Simulation summary

Crystal; Space group; Case; Theory; Remark; Result
WRu7; P-6m2; dilute Mn solute; r²SCAN; it replaces Ru; "solution energy at the solubility limit 0.41 eV; solute-induced volume change -0.2 Å³ per solute atom; impurity magnetic moment 3.2 Bohr magnetons"
Ni20Ga3B6; Fm-3m; Al at infinite dilution; r²SCAN; it replaces Ga; "solution energy at the solubility limit -0.11 eV; solute-induced volume change -0.6 Å³ per solute atom"
BaAu2; P6/mmm; dilute Sn solute; r²SCAN; it replaces Au; "solution energy at the solubility limit 0.60 eV; solute-induced volume change 5.7 Å³ per solute atom"
orthorhombic TiNiSi; -; As at infinite dilution; r²SCAN; it replaces Si; "solution energy at the solubility limit -0.11 eV; solute-induced volume change 1.9 Å³ per solute atom"
YNi2Si; Pnma; dilute Ba solute; r²SCAN; it replaces Y; "solution energy at the solubility limit 2.05 eV; solute-induced volume change 10.1 Å³ per solute atom"
YB6; Pm-3m; Si at infinite dilution; r²SCAN; it replaces Y; "solution energy at the solubility limit 2.43 eV; solute-induced volume change 5.5 Å³ per solute atom"
TaCr2; P63/mmc; Ga at infinite dilution; r²SCAN; it replaces Cr; "solution energy at the solubility limit 0.01 eV; solute-induced volume change 1.2 Å³ per solute atom"
Nb3GaC; Cmcm; dilute Bi solute; r²SCAN; it replaces Ga; "solution energy at the solubility limit 1.15 eV; solute-induced volume change 9.2 Å³ per solute atom"
Eu3InO; Pm-3m; dilute N solute on O's site; r2SCAN+rVV10; -; "solution energy at the solubility limit 0.02 eV; solute-induced volume change 2.9 Å³ per solute atom; impurity magnetic moment -0.2 Bohr magnetons"
YNi2Ge2; I4/mmm; P at infinite dilution; r²SCAN; it replaces Ge; "solution energy at the solubility limit -0.02 eV; solute-induced volume change -5.2 Å³ per solute atom"
Nb4N5; I4/m; P at infinite dilution; r²SCAN; it replaces Nb; "solution energy at the solubility limit 3.03 eV; solute-induced volume change 0.0 Å³ per solute atom"
Mn3Pd5; Cmmm; Sn at infinite dilution; r²SCAN; it replaces Mn; "solution energy at the solubility limit -0.08 eV; solute-induced volume change 4.9 Å³ per solute atom"